DFT results

Crystal	Case	Method	Remark	Result
wet-etch step cleaving the Si-H bond of SiH(GeH₃)₂-H (SiGe cluster model) with OH⁻ and N(CH₃)₄⁺ in water	extra explicit H2O: 3, etchant: 1 mol/L, preassociated, mechanism: associative	r2SCAN-D4/SMD//B3LYP-D4	this method missed its lab check; rough, as its top isn't a saddle	maximum Gibbs energy rise from the reactants or any minimum to a later transition state at 25 °C 65.3 kJ mol⁻¹; log10 of the Eyring rate constant per bond (s⁻¹) at 25 °C and 1 M preassociated etchant 1.4
Ge–N bond breaking by acid (H₃O⁺) hydrolysis at an oxidized germanium nitride surface in water (cluster model: GeF₃-NH₂)	associative attack at 1 molar etchant, with 3 more water molecules included explicitly	r2SCAN-D4/SMD//B3LYP-D4	this method missed its lab check	maximum Gibbs energy rise from the reactants or any minimum to a later transition state at 25 °C 100.6 kJ mol⁻¹; common logarithm of the transition-state theory (TST) rate per bond per second in 1 molar etchant at 25 °C -4.8
HF attack on an In(OH)₂(H₂O)-AsH₂ cluster representing InAs with In–As bond rupture in aqueous medium	2 additional explicit water molecules, 1 M etchant, alternative to the lowest pathway found, incoming group binds to the metal first	PBE0-D3(BJ)/SMD//B3LYP-D4	this method missed its lab check; rough, as a constrained structure stands in for a saddle; the metal has fewer neighbors than in many solids, so may react far more easily than its film; the metal may hold too few waters; ωB97M-V's barriers on metals are below measured ones	maximum Gibbs energy rise from the reactants or any minimum to a later transition state at 25 °C 102.8 kJ mol⁻¹
Si–N bond cleavage in Si(NHSiH₃)₂(NH₂)-NH₂ (a silicon nitride cluster model) by HF₂⁻ with NH₄⁺ in aqueous solution	3 more waters included explicitly, 1 mol dm⁻³ etchant with its components already associated, proceeds associatively, not by the lowest path found	LC-ωPBE-D3(BJ)/SMD//B3LYP-D4	this method missed its lab check; ωB97M-V's Si-N barriers are far below those from measured etch rates	maximum Gibbs energy rise from the reactants or any minimum to a later transition state at 25 °C 29.9 kJ mol⁻¹